DFT results

compound & space group & system & functional & formation energy (charge 0, Fermi level at VBM) [eV] & formation energy (charge -1, Fermi level at VBM) [eV] \\
\hline
GaIn$_{2}$Cu$_{3}$Se$_{6}$ & C2, monoclinic & substitutional magnesium impurity at the indium site (MgIn), site 2a at 0 0.5 0, in the growth that favours it most & r²SCAN with HSE06 band edges & 0.68 & 0.72 \\